Computed values

Q: What does MACE-MPA-0 (machine-learned potential) give for V2MoRu (Fm-3m)?
A: The volume per atom is 14.1 Å3/atom.

Task: estimate the GGA-PBE result for Ca2O6TiZr (P4/mmm, #123).
Answer: lowest zone-centre optic mode frequency (negative when imaginary) -251.8 cm-1

Q: What does GGA-PBE give for LiCaF3 (Cmcm)?
A: The volume per atom is 13.2 Å3/atom.

Task: estimate the r²SCAN result for F3MnO3V2 (Pmn21, #31).
Answer: largest on-site spin moment 4.350 Bohr magnetons